Simulation summary

bixbyite In2O3, substitutional Ir impurity at the In site, charge +1, spin 1/2, on the In site with 6 O at a mean 2.18 Å, about Ci symmetry | PBEsol on HSE06 geometries | summed spin population Σρ(In): 0.03 electrons | summed spin population Σρ(Ir): 0.62 electrons | summed spin population Σρ(O): 0.35 electrons